First-principles data

r2SCAN meta-GGA run on Pca2₁ ZrO2, (111) film at -1% biaxial strain (remark: not checked against measurements) finished: a = 5.262 Å, unit-cell parameter b = 5.053 Å, lattice constant c = 5.081 Å